Simulation summary

Zr-Au compound ZrAu₃ (Pmmn), (021) surface, top layer ZrAu₃, then ZrAu₃ by r2SCAN → outer atoms move out from slab middle (Zr) -0.33 Å
MgZn7Se8 (F-43m), interstitial Zn by HSE06 (remark: further charges may be stable) → transition level above valence band (+2/0) 2.10 eV, transition level below conduction band (+2/0) 0.39 eV
Bi8Te3 (R-3m) by r2SCAN+rVV10 → states at Fermi level with spin-orbit coupling 0.06 per eV per atom
β-BaZn₂P₂, (103) surface, top layer Zn, then P by r2SCAN → surface energy 0.53 J/m²